crystal  symmetry  theory  result
BaAcBS4  P21/m  r2SCAN  m*_h,b 0.34 m0; effective mass of holes at 4° to the bc-plane normal 4.0 m0; m_h* (4° from c) 5.5 m0
LiZnAlF6  P-31c  r2SCAN  hole effective mass in the ab plane 12 m0; m_h* (∥ c) 23 m0
RbTbZnTe3  Cmcm  r2SCAN+rVV10  effective hole mass parallel to a 0.18 m0; m_h* (∥ c) 1.6 m0; m*_h,b 1.9 m0
TlTaCl6  C2/c  r2SCAN+rVV10  m_h at 3° to [100] 4.2 m0; m* of holes at 3° from the normal to (001) 8.0 m0; m*_h,b 9.2 m0